Simulation summary

With PBE, we obtain for GeSi5N8 in R-3m, #166 (at 3 GPa) a calculated band gap of 2.5 eV.

With PBE+D3(BJ), we obtain for WMo2VSO7 in Cm, #8 a calculated band gap of 0.0 eV.

Calculations on SrAl2ZrO6 in P4/mmm, #123 (fixed BaAl2ZrO6 cell) with HSE06@PBE yield a calculated band gap of 3.5 eV.

With SCAN, we obtain for Pb4SSe3 in P4/mmm, #123 a calculated band gap of 0.4 eV.

With vdW-DF-cx, we obtain for 39R-SiC in R3m a calculated band gap of 1.8 eV. In the lab, SiC (2H, P63mc) shows a band gap of 3.2 eV.

Calculations on Hf2ZrS5Se in P3m1 with HSEsol yield a calculated band gap of 1.0 eV.

With RPBE, we obtain for L21 AuAgZn2 a calculated band gap of 0.0 eV.

With WC, we obtain for SiGeO4 in Cmmm, #65 a calculated band gap of 2.6 eV.

Calculations on TlBiI4 in Cmmm, #65 with PBE0@PBE yield a calculated band gap of 2.1 eV.

With r²SCAN, we obtain for SrMnSbF in P4/nmm (+1.5% biaxial strain in the (001) plane, other dimensions held) a calculated band gap of 0.9 eV.

With rev-vdW-DF2, we obtain for MoW3S2Se6 in Pm, #6 a calculated band gap of 0.7 eV.

With rev-vdW-DF2, we obtain for VWC2 in Pmm2, #25 (-4.5% isotropic strain within the (001) plane) a calculated band gap of 0.0 eV.

Calculations on rutile-type CaBr2 with GW (G0W0@LDA) yield a calculated band gap of 6.6 eV.

With optB86b-vdW, we obtain for HfPtS4 in P2/m, #10 (+1% isotropic strain within the (100) plane) a calculated band gap of 0.7 eV.

Calculations on tetragonal BaTiO3 in P4mm, #99 with PBE yield a calculated band gap of 1.8 eV. Experiment gives it a band gap of 3.3 eV (perovskite, approximate).

Calculations on BaZrO3 in I4/mcm (-0.5% uniaxial strain along [001]) with r²SCAN yield a calculated band gap of 3.9 eV. In the lab, unstrained BaZrO3 (cubic perovskite, Pm-3m) shows a band gap of 5.33 eV.